Simulation summary

LAK ΔSCF on r2SCAN geometries predicts that the metal atom (of those within 4 Å) whose 1s level changes most at interstitial H (charge +1) in amorphous InGaZnO4 (cooled at 3 K/ps) (remark: not checked against measurements; a learned potential made the glass; without the cell's charged background, about 0.2 eV higher per unit of positive charge; most sites include a lasting rearrangement of the glass) has a core-level Zn 2p binding-energy shift (relative to its element's mean in the defect-free film, mean over 7 sites where that is Zn) of 0.20 eV, a core-level Zn 2p binding-energy shift (relative to its element's mean in the defect-free film, lowest of 7 sites where that is Zn) of -0.20 eV and a core-level Zn 2p binding-energy shift (relative to its element's mean in the defect-free film, highest of 7 sites where that is Zn) of 0.72 eV.

LAK ΔSCF on r2SCAN geometries gives a Zn atom (neighbours O at 1.90, 1.98 and 2.12 Å; H at 1.75 Å; nearest metal In at 3.04 Å; 1.75 Å from the defect) at interstitial H (charge -1; as H on metal; nearest metals Zn at 1.8 Å, In at 1.8 Å, Zn at 3.2 Å, Ga at 3.4 Å and Ga at 3.7 Å) in In-Ga-Zn oxide (amorphous, 4:1:1 metal atomic ratio) (remark: not checked against measurements; a learned potential made the glass; usually not the lowest form at this charge; includes a lasting rearrangement of the glass; without the cell's charged background, about 0.2 eV higher per unit of positive charge) a core-level Zn 2p binding-energy shift (relative to its element's mean in the defect-free film) of -0.10 eV.

r2SCAN ΔSCF predicts that a Zn atom (neighbours O at 1.90, 1.93 and 2.08 Å; H at 1.68 Å; nearest metal Ga at 3.05 Å; 1.68 Å from the defect) at an O vacancy with one H 4.0 Å away (charge -1; as H on metal; the missing O was bonded to 2 Ga and 2 Zn; the metals nearest to the vacant site are Ga at 1.3 Å, Zn at 1.8 Å, Zn at 2.0 Å, Zn at 3.1 Å and Ga at 3.6 Å) in In-Ga-Zn oxide (amorphous, 1:3:6 metal atomic ratio) (remark: not checked against measurements; a learned potential made the glass; metals trap two of the electrons, and in HSE06 such forms are almost never as stable as charge +1; includes a lasting rearrangement of the glass; without the cell's charged background, about 0.2 eV higher per unit of positive charge) has a core-level Zn 2p binding-energy shift (relative to its element's mean in the defect-free film) of -0.31 eV.

HSE06 ΔSCF on r2SCAN geometries gives a Zn atom (neighbours O at 1.89, 1.90, 2.07 and 2.12 Å; nearest metal Zn at 2.89 Å; 2.42 Å from the defect) at interstitial H (charge +1; as a hydroxyl; nearest metals Zn at 2.4 Å, Zn at 2.5 Å, In at 2.7 Å, In at 2.7 Å and Zn at 3.0 Å) in a-InZnO (In:Zn = 1:2) (remark: not checked against measurements; a learned potential made the glass; without the cell's charged background, about 0.2 eV higher per unit of positive charge) a core-level Zn 2p binding-energy shift (relative to its element's mean in the defect-free film) of 0.52 eV.